{"formula": "monoclinic CrNa2Se6Zr2", "sg": "C2/m", "xc": "r²SCAN", "heat of formation [eV atom⁻¹]": -1.40}